Calculated properties

orthorhombic TiSiO$_{4}$ [Cmmm, No. 65], -2.25% biaxial strain in the (010) plane, other dimensions held | PBEsol (remark: doubtful) | mean electronic relative permittivity: 5.679